First-principles data

earliest intermediate in the hydrolysis under H3O⁺ acid of the Si-O bond joining Si(OH)3 to OSi(OH)2F (a SiO2 cluster model) in water, 3 further explicit waters, etchant at 1 mol/L, associative path; at this point: adduct by B3LYP-D4/C-PCM => Si-O bond distance (bond to the leaving group) 1.642 angstrom
second intermediate in the aqueous cleavage of the Si-O bond of Si(OSiH3)(OH)2-OH (a cluster model of SiO2) by F⁻ with NH4⁺, 3 further explicit waters, etchant at 1 mol/L, its parts already together, associative path; at this point: adduct by B3LYP-D4/C-PCM => Si-O bond distance (bond to the leaving group) 1.889 angstrom, Si–F distance to the incoming group 1.704 angstrom, angle θ between the newly formed bond and the bond to the leaving group (LG) 176 degrees
product complex of the gas-phase ligand exchange Rh(acac)(cod) + SiH(CH3)3 → RhH(cod) + Si(CH3)3(OC(CH3)(CHC(CH3)(O))), singlet; acac: acetylacetonate, cod: 1,5-cyclooctadiene by ωB97X-D3(BJ) => Si–O distance (bond formed in the reaction) 1.67 angstrom, Si-O MBO (bond formed on reaction) 1.01
SiO2 model cluster Si(OSiH3)(OH)2-OSiH3 at the third transition state of its silicon–oxygen bond cleavage by H3PO4 in aqueous medium, 4 further explicit waters, etchant at 1 mol/L, associative path; at this point: Si-O breaks by B3LYP-D4/C-PCM => Si-O bond distance (bond to the leaving group) 2.246 angstrom, imaginary frequency magnitude 91 1/cm
second intermediate in the aqueous cleavage of the Si-O bond of SiF3-OTi(OH)3 (a cluster model of a silicate of Ti) by H3PO4, 3 further explicit waters, etchant at 1 mol/L, associative path; at this point: adduct by B3LYP-D4/C-PCM => Si-O bond distance (bond to the leaving group) 1.678 angstrom
TS2 (aqueous Si–O cleavage by HF2⁻, Si(OSiH3)F2-OSiH3 cluster model of SiO2), 2 further explicit waters, etchant at 1 mol/L, associative path; at this point: Si-F forms and H transfer by B3LYP-D4/C-PCM => Si-O bond distance (bond to the leaving group) 1.692 angstrom, imaginary frequency magnitude 177 1/cm, forming Si–F bond distance 2.168 angstrom, entering group–reaction centre–leaving group angle 177 degrees
second transition state in the aqueous cleavage of the Si-O bond of Si(OH)2-O in the ring Si(OH)2O(SiH2O) (a cluster model of strained SiO2) by OH⁻ with N(CH3)4⁺, 3 further explicit waters, etchant at 1 mol/L, its parts already together, associative path; at this point: Si-O breaks by B3LYP-D4/C-PCM => Si-O bond distance (bond to the leaving group) 2.127 angstrom, imaginary frequency magnitude 159 1/cm
first transition state in the aqueous cleavage of the Si-O bond of Si-OH at a corner of the cube Si8O12, whose other corners bear H (a cluster model of SiO2) by HF2⁻, 3 further explicit waters, etchant at 1 mol/L, associative path; at this point: Si-F forms by B3LYP-D4/C-PCM => Si-O bond distance (bond to the leaving group) 1.641 angstrom, imaginary frequency magnitude 171 1/cm, forming Si–F bond distance 2.204 angstrom, entering group–reaction centre–leaving group angle 78 degrees
first intermediate in the aqueous cleavage of the Si-N bond of Si(SiH3)(NH2)2-NHSiH3 (a cluster model of silicon-rich nitride) by HF with H3O⁺, 3 further explicit waters, etchant at 1 mol/L, its parts already together, associative path; at this point: adduct by B3LYP-D4/C-PCM => Si–O distance to the incoming group 1.868 angstrom
aqueous Si(CH=CH2)(CH3)2-OSiH3, dash indicates the target bond, before onset of attack by B3LYP-D4/C-PCM => Si-O bond distance (bond to the leaving group) 1.665 angstrom
the first transition state in the aqueous cleavage of the Si-O bond of Si(OSiH3)2(O⁻)-OSiH3 (a cluster model of SiO2 in an alkali) by OH⁻, 3 further explicit waters, etchant at 1 mol/L, associative path; at this point: Si-O forms and H transfer by B3LYP-D4/C-PCM (remark: continuum solvation is poor at so high a charge) => Si-O bond distance (bond to the leaving group) 1.672 angstrom, imaginary frequency magnitude 193 1/cm, forming Si–O bond distance 2.155 angstrom, entering group–reaction centre–leaving group angle 80 degrees
the first intermediate in the aqueous cleavage of the Si-O bond of SiF3-OHf(OH)3 (a cluster model of a silicate of Hf) by HF with H3O⁺, 3 further explicit waters, etchant at 1 mol/L, its parts already together, associative path; at this point: adduct by B3LYP-D4/C-PCM => Si-O bond distance (bond to the leaving group) 1.628 angstrom
fourth first-order saddle point for rupture of the Si-O bond of the SiF3-OSiH3 cluster (a model of SiO2) by H3PO4 in aqueous solution, 4 further explicit waters, etchant at 1 mol/L, associative path; at this point: H transfer by B3LYP-D4/C-PCM => Si-O bond distance (bond to the leaving group) 1.910 angstrom, imaginary frequency magnitude 509 1/cm
TS2 (aqueous Si–O cleavage by HF2⁻, Si(OSiH3)(OH)2-OSiH3 cluster model of SiO2), no further explicit waters, etchant at 1 mol/L, associative path; at this point: Si-O breaks and H transfer by B3LYP-D4/C-PCM => Si-O bond distance (bond to the leaving group) 2.175 angstrom, imaginary frequency magnitude 147 1/cm
second transition state for Si–O bond cleavage in SiF3-OSiH3 (SiO2 cluster model) by HF in aqueous solution, 1 further explicit water, etchant at 1 mol/L, associative path; at this point: H transfer by B3LYP-D4/C-PCM => Si-O bond distance (bond to the leaving group) 1.706 angstrom, imaginary frequency magnitude 263 1/cm
the fourth transition state in the aqueous cleavage of the Si-O bond of Si(OSiH3)2(O⁻)-OSiH3 (a cluster model of SiO2 in an alkali) by water (helped by H3PO4), 3 further explicit waters, etchant at 1 mol/L, associative path; at this point: Si-O breaks by B3LYP-D4/C-PCM => Si-O bond distance (bond to the leaving group) 2.219 angstrom, imaginary frequency magnitude 87 1/cm
first transition state in the aqueous cleavage of the Si-O bond of Si(OH)3-OC(O)CH3 (a cluster model of deposited SiO2) by OH⁻, 3 further explicit waters, etchant at 1 mol/L, associative path; at this point: Si-O forms and 2 H transfers by B3LYP-D4/C-PCM => Si-O bond distance (bond to the leaving group) 1.757 angstrom, imaginary frequency magnitude 164 1/cm, forming Si–O bond distance 2.152 angstrom, entering group–reaction centre–leaving group angle 174 degrees
the third transition state in the aqueous cleavage of the Si-O bond of Si(OSiH3)(OH)2-OSiH3 (a cluster model of SiO2) by acid hydrolysis with H3O⁺, 4 further explicit waters, etchant at 1 mol/L, associative path; at this point: Si-O breaks and 2 H transfers by B3LYP-D4/C-PCM => Si-O bond distance (bond to the leaving group) 1.955 angstrom, imaginary frequency magnitude 501 1/cm
first transition state in the aqueous cleavage of the Si-O bond of SiF3-OTi(OH)3 (a cluster model of a silicate of Ti) by HF, 3 further explicit waters, etchant at 1 mol/L, associative path; at this point: Si-F forms by B3LYP-D4/C-PCM => Si-O bond distance (bond to the leaving group) 1.576 angstrom, imaginary frequency magnitude 83 1/cm, forming Si–F bond distance 2.599 angstrom, entering group–reaction centre–leaving group angle 80 degrees
first transition state in the aqueous cleavage of the Si-O bond of Si(SiH3)3-OH (a cluster model of silicon) by water, 3 further explicit waters, in pure water, associative path; at this point: Si-O forms and H transfer by B3LYP-D4/C-PCM => Si-O bond distance (bond to the leaving group) 1.795 angstrom, imaginary frequency magnitude 540 1/cm, forming Si–O bond distance 1.822 angstrom, entering group–reaction centre–leaving group angle 87 degrees
the second transition state in the aqueous cleavage of the Si-O bond of Si(OH)3-OH by OH⁻, 6 further explicit waters, etchant at 1 mol/L, associative path; at this point: Si-O breaks and H transfer by B3LYP-D4/C-PCM => Si-O bond distance (bond to the leaving group) 2.380 angstrom, imaginary frequency magnitude 186 1/cm
the second transition state in the aqueous cleavage of the Si-O bond of Si(OH)F2-OSiH3 (a cluster model of SiO2) by H3PO4, 2 further explicit waters, etchant at 1 mol/L, associative path; at this point: H transfer by B3LYP-D4/C-PCM => Si-O bond distance (bond to the leaving group) 1.821 angstrom, imaginary frequency magnitude 570 1/cm
second transition state in the aqueous cleavage of the Si-O bond of Si(CH3)(OH)2-OH (a cluster model of a low-k organosilicate) by acid hydrolysis with H3O⁺, 3 further explicit waters, etchant at 1 mol/L, associative path; at this point: Si-O breaks and H transfer by B3LYP-D4/C-PCM => Si-O bond distance (bond to the leaving group) 2.280 angstrom, imaginary frequency magnitude 306 1/cm
the intermediate in the aqueous cleavage of the Si-O bond of Si(OSiH3)3-OSiH3 (a cluster model of SiO2) by H3PO4 with H3O⁺, 3 further explicit waters, etchant at 1 mol/L, its parts already together, associative path; at this point: adduct by B3LYP-D4/C-PCM => Si-O bond distance (bond to the leaving group) 1.894 angstrom